crystal & space group & system & theory & remark & result \\
\hline
CuCl(NH$_{2}$)⁺(g) dissociating from its rearranged geometry to Cu(NH$_{2}$)(g) and Cl⁺(g) & - & - & ωB97M-V//ωB97X-D3(BJ) & not checked against measurements; the double hybrid and the other functionals disagree & dissociation energy at 0 K 7.44 eV \\
CH$_{2}$CHCCH$_{2}$/Mo(110) adsorption system & - & - & rev-vdW-DF2 & - & shortest bond from adsorbate C to surface Mo 2.13 Å; shortest bond from adsorbate H to surface Mo 2.05 Å; longest C-H bond length within the adsorbate 1.16 Å; longest C-C bond length within the adsorbate 1.48 Å \\
gas-phase reaction Nb(O)Et3 → Nb(O)Et2 + Et & - & - & a collision-limit estimate on PBE0-D3(BJ) & not checked against measurements & log10 of an upper bound on the high-pressure rate constant in s⁻¹ (200 °C) -9.2; log10 of an upper bound on the high-pressure rate constant in s⁻¹ (300 °C) -4.3; log10 of an upper bound on the high-pressure rate constant in s⁻¹ (400 °C) -0.9 \\
EtOH adsorbed on Ir(111), with a quarter layer of O in fcc hollows (2×2) & - & undissociated, 0.98 molecules/nm² & vdW-DF2 & - & shortest bond from adsorbate O to surface Ir 2.40 Å \\
gaseous BeI2 & - & name: beryllium diiodide & binary-encounter-Bethe (BEB) theory on Hartree-Fock orbitals with an ωB97M-V threshold & not checked against measurements & total electron-impact ionization cross section at 10 eV 0.0489 Å²; total electron-impact ionization cross section at 12 eV 1.23 Å²; total electron-impact ionization cross section at 15 eV 3.79 Å²; total electron-impact ionization cross section at 20 eV 7.13 Å²; total electron-impact ionization cross section at 30 eV 10.6 Å²; total electron-impact ionization cross section at 50 eV 12.3 Å² \\
Hf2Be17 & R-3m & r2SCAN structure & r2SCAN meta-GGA & - & product ρλ of resistivity and mean free path (constant mean free path, along a) 18.1 ×10⁻¹⁶ Ω m²; product ρλ of resistivity and mean free path (constant mean free path, along c) 18.3 ×10⁻¹⁶ Ω m²; product ρλ of resistivity and mean free path (constant mean free path, from the conductivity's mean over directions) 18.1 ×10⁻¹⁶ Ω m² \\
β-Si3N4 & P63/m & Au on Si's site, charge -2, spin 1/2, about C1 symmetry, nucleus: Si with 4 N at 1.66 to 1.75 Å, 3.17 Å from the atom with the most spin & HSE06 hybrid DFT & the isotropic part lacks core polarization & isotropic ²⁹Si hyperfine coupling a 12.5 MHz; axial ²⁹Si hyperfine coupling b (A∥ = a + 2b) -1.19 MHz \\
ZnInGaO4 & R3m & Li on In's site, ordered model, charge -2 & DFT (PBEsol) & rough, as an atom is too loosely held to be harmonic & stretching force constant between Li and O (the 3 nearest O) -0.5 eV/Å²; stretching force constant between Li and O (the 4th to 6th nearest O) -0.7 eV/Å² \\
slab model of the monoclinic ZrO$_{2}$ (101) surface (P21/c, free-standing, 12 cation layers) & - & before adsorption & r²SCAN+rVV10 & not checked against measurements; the k-mesh can miss a band edge & electron affinity (from the bulk band edge, mean of both faces) 2.02 eV \\
SiI$_{2}$OCH(CH$_{2}$N(CH$_{3}$)$_{2}$)(CH$_{3}$)* → dmap* + SiI$_{2}$* on Ni-terminated δ-Ni$_{2}$Si(100) (b < a < c) & - & dmap: 1-dimethylamino-2-propoxide & harmonic transition-state theory on rev-vdW-DF2 & this method missed its lab check on barriers; a bond is so stretched that an adsorbate may be little more than its pieces; a lower path, on which other bonds change too, may exist & log10 of the backward rate constant in s⁻¹ (300 °C, per site at unit coverages) 3.0 \\
gas-phase negative ion formation via e⁻ + SnClI$_{3}$ → SnClI$_{2}$⁻ + I & - & - & PBE0-D3(BJ)//ωB97X-D3(BJ) & not checked against measurements & thermochemical threshold energy at 0 K -1.55 eV \\
H-terminated Si(001)-(2×1) & - & reaction SiH3CH3(g) + H* → SiH2CH3* + H2(g) (exchange with a surface group; the two bonds swap partners) at a surface Ge atom next to Ge, cell area 2.36 nm² & HSE06-D3(BJ)//r²SCAN+rVV10 & its k-points omit Γ, so the gap may be too wide & computed gap of the thin slab with its surface states (before the step) 2.42 eV; highest occupied level of the slab (before the step, relative to vacuum) -5.62 eV; lowest unoccupied level of the slab (before the step, relative to vacuum) -3.20 eV; computed gap of the thin slab with its surface states (at the transition state) 1.77 eV; computed gap of the thin slab with its surface states (after the step, with any gaseous product gone) 2.42 eV; highest occupied level of the slab (after the step, with any gaseous product gone, relative to vacuum) -5.49 eV \\
tetragonal CuAl$_{2}$ & No. 140 & B$_{i}$ defect, most favorable position, B surrounded by 5 Al and 2 Cu atoms, supplied by B$_{2}$H$_{6}$ decomposition with H$_{2}$ evolution & PBEsol on rescaled r²SCAN geometries & not checked against measurements & solution energy (without zero-point energy) 1.20 eV; solution energy (with zero-point energy from r2SCAN) 0.86 eV \\
V_O defect in amorphous In$_{2}$O$_{3}$ & - & number of atoms: 180, sample index: 6 & HSE06 + transition-state theory with r²SCAN prefactors & a learned potential made the glass; not checked against measurements; the highest saddle's energy is only estimated; corrected for the glass's own relaxation & activation energy of the defect's diffusivity (charge +2, 100 to 400 °C) 1.08 eV; log10 of the diffusivity's Arrhenius prefactor in cm²/s (charge +2, 100 to 400 °C) -1.3 \\
alpha-Al$_{2}$O$_{3}$ & - & Rh$_{Al}$ defect, direction-averaged, at a neutral defect density of 1e20 cm^-3 & HSE06 (partly with r²SCAN force constants) + T-matrix and Boltzmann transport & the same calculation in r2SCAN missed its lab check & lattice thermal conductivity at 300 K (free paths limited by boundaries to 20 nm) 11.2 W/(m K); lattice thermal conductivity at 300 K (free paths limited by boundaries to 100 nm) 17.6 W/(m K); lattice thermal conductivity at 300 K (free paths limited by boundaries to 1000 nm) 25.4 W/(m K) \\
wurtzite GaN doped with 33.3% Lu on the cation sites & - & film orientation (0001), +3% biaxial strain, Ga$_{32}$Lu$_{16}$N$_{48}$ simulation cell, one quasi-random structure & r²SCAN+rVV10 & - & mean Bader charge of Ga 1.62 e; mean Bader charge of Lu 1.96 e; mean Bader charge of N -1.73 e \\
the gas-phase dissociative ionization e⁻ + CoHCl → CoCl + H⁺ + 2 e⁻ & - & - & B2GP-PLYP-D3(BJ)//ωB97X-D3(BJ) & not checked against measurements; spin-contaminated; an electronic state is unsure & thermochemical threshold energy at 0 K 16.64 eV \\
RuH(PF$_{3}$)$_{2}$ adsorbed on Ru/Si-terminated CsCl-type RuSi(110) & - & - & optB88-vdW//rev-vdW-DF2 & the same calculation in rev-vdW-DF2 missed its lab check & formation energy (against Ru(s), HF(g), PH3(g) and H2(g)) -5.29 eV \\
diffusion of the Si self-interstitial along the (114)[1-10] symmetric tilt grain boundary in C11b MoSi2 & - & - & DFT (PBEsol) & not checked against measurements & migration barrier (along [1-10]) 0.28 eV; migration barrier (along [22-1]) 1.55 eV; migration barrier in the easiest direction minus the bulk's -0.13 eV; migration barrier in the easiest direction minus the bulk's, plus the segregation energy -3.93 eV \\
extra carbon atom in an interstitial position near the SiO$_{2}$/SiC(11$\bar{2}$0) boundary (4H polytype) & - & amorphous SiO$_{2}$ side of interface 1, depth 2.2 Å, bound to 1 O and 1 Si in the +2 charge state, 1 O and 2 Si in the -2 state & HSE06 hybrid DFT & one site in one model; includes a wider rearrangement of the stack; this method missed its lab check & vertical level above valence band of 4H-SiC (charge +1 to 0) 1.21 eV; relaxation energy after the vertical transition (charge +1 to 0) 0.89 eV; vertical level above valence band of 4H-SiC (charge 0 to +1) -0.14 eV; relaxation energy after the vertical transition (charge 0 to +1) 0.46 eV; mass-weighted displacement ΔQ between the charge states (+1/0) 1.4 amu^½ Å \\
amorphous indium gallium oxide with an atomic In:Ga ratio of 1:5 & - & O atom (bonded to 3 Ga; 3.14 Å from the defect) at an O vacancy holding one H (charge -1; as H on metal; the missing O was bonded to 3 Ga; nearest metals Ga at 2.1 Å, Ga at 2.2 Å, Ga at 2.3 Å, Ga at 3.1 Å and Ga at 3.7 Å) & LAK on r²SCAN geometries & such values missed their lab check; a learned potential made the glass; metals trap two of the electrons, and in HSE06 such forms are almost never as stable as charge +1; includes a lasting rearrangement of the glass & quadrupole coupling C_Q of ¹⁷O 4.27 MHz \\
gaseous Al(OEt)2 & - & name: diethoxoaluminium & ωB97X-D3(BJ) & - & Hirshfeld charge on the Al atom 0.47 e; Hirshfeld charge on each ethoxo ligand -0.24 e; Hirshfeld spin population on the Al atom 0.85; lowest Hirshfeld spin population on one ethoxo ligand 0.06; highest Hirshfeld spin population on one ethoxo ligand 0.09 \\
wurtzite GaN doped with 8.33% B on the cation sites & - & film orientation (0001), +2% biaxial strain, Ga$_{44}$B$_{4}$N$_{48}$ simulation cell, one quasi-random structure & r²SCAN+rVV10 & - & mean Born effective charge of Ga (perpendicular to c) 2.65 e; mean Born effective charge of Ga (along c) 2.78 e; mean Born effective charge of B (perpendicular to c) 2.41 e; mean Born effective charge of B (along c) 2.38 e; mean Born effective charge of N (perpendicular to c) -2.63 e; mean Born effective charge of N (along c) -2.74 e \\
Hf$_{0.5}$Zr$_{0.5}$O$_{2}$ with the monoclinic P21/c structure, Zn acceptors on 9.38% of the cation sublattice, O-site vacancies (4.69%) providing charge compensation & - & zero stress, one Zr$_{15}$Hf$_{14}$Zn$_{3}$O$_{61}$ special quasirandom structure (SQS) & r2SCAN meta-GGA & - & mean static permittivity (at fixed strain) 18.7; lowest principal static permittivity (at fixed strain) 16.2; middle principal static permittivity (at fixed strain) 19.7; highest principal static permittivity (at fixed strain) 20.2 \\
near-interfacial oxygen vacancy in the Al$_{2}$O$_{3}$/Al$_{0.25}$Ga$_{0.75}$N(0001) system & - & 0.8 Å into the amorphous Al2O3 from interface 1, the Ga face, (0001), of Al0.25Ga0.75N against Al2O3, total charge +2, reaction: H in the O vacancy + H on a nearby anion → the vacancy + H2 & r²SCAN + transition-state theory with a kT/h prefactor & one path at one site in one model; not checked against measurements & log10 of the zero-point-corrected forward rate per second (at 125 °C) 0.6; log10 of the zero-point-corrected forward rate per second (at 400 °C) 5.9 \\
AlH$_{2}$(N(CH$_{3}$)$_{3}$)(ads) → AlH(N(CH$_{3}$)$_{3}$)(ads) + H(ads) on W(110) & - & - & harmonic transition-state theory on optB88-vdW//rev-vdW-DF2 & the same calculation in rev-vdW-DF2 missed its lab check on barriers & log10 of the forward rate constant in s⁻¹ (200 °C) 12.2; log10 of the forward rate constant in s⁻¹ (300 °C) 12.4; log10 of the forward rate constant in s⁻¹ (400 °C) 12.6; log10 of the backward rate constant in s⁻¹ (300 °C, per site at unit coverages) 10.9 \\
gaseous Sc(NMe2)3 & - & - & PBE0-D3(BJ) & - & Sc-N distance (centre to ligand) 2.002 Å; intrinsic atomic orbital charge on the central Sc 1.33 e; Bader charge on the central Sc 1.96 e \\
orthorhombic LuSi & No. 63 & V$_{Si}$ defect & RPBE + dilute-defect thermodynamics & not checked against measurements & effective formation energy at low temperature (stoichiometric crystal) 1.85 eV \\
clean Si(001)-2×1 & - & band of the rock of SiH2 bonded to C and Ge (mixed with the rock of CH3 bonded to Si; one mode per cell) at the reacting site after the step SiH3CH3(g) → SiH2CH3* + H* (at neighbouring atoms of two dimers in one row (bare Ge and bare Ge)), 2.4 nm² cell & DFT (PBEsol) & not checked against measurements; the product may have lower forms; rough, from few k-points & infrared intensity (per cell, summed over both in-plane directions) 5.8 km/mol \\
amorphous In-Ga-Zn-O (In:Ga:Zn = 1:2:1) & - & O atom (bonded to 3 Ga; to 3 Ga and 1 Zn without the defect; 3.59 Å from the defect) at an O vacancy holding two H (charge +2; as one H on metal and a hydroxyl; the missing O was bonded to 2 In, 1 Ga and 1 Zn; nearest metals Zn at 2.0 Å, Ga at 2.1 Å, In at 2.5 Å, In at 2.9 Å and Ga at 3.2 Å) & r2SCAN meta-GGA & not checked against measurements; a learned potential made the glass; without the cell's charged background, about 0.2 eV higher per unit of positive charge; with the core hole its sign may differ & initial-state O 1s binding-energy shift (relative to its element's mean in the defect-free film) 0.31 eV; initial-state O 1s binding-energy shift (relative to the same atom without the defect) -0.30 eV \\
ruthenium (0001) bearing a complete H adlayer in the fcc positions & - & surface Ru atom (bonded to 4 H and 9 Ru; 0.1 Å above the adsorbate-free surface's top heavy atom) beside adsorbed atomic H, adsorbed at a surface density of 0.99 × 10¹⁴ per cm² & r²SCAN on r²SCAN+rVV10 geometries & - & Bader charge of Ru (ground state) 0.18 e; Bader charge of Ru (with the core hole, counting its charge) -0.17 e \\
the reaction SiH3SiH2SiH2* → SiH2SiH2* + SiH3* on Si/Ti-terminated C54-TiSi2(131) (axes a < b < c) & - & - & rev-vdW-DF2 & the path may not begin at the reactant's pose & Si-Si distance in the transition state (breaking bond) 2.75 Å; magnitude of the transition state's imaginary frequency (rigid slab) 174 cm-1; net Bader charge on the adsorbate in the transition state -0.84 e; zero-point correction to the forward barrier -0.02 eV \\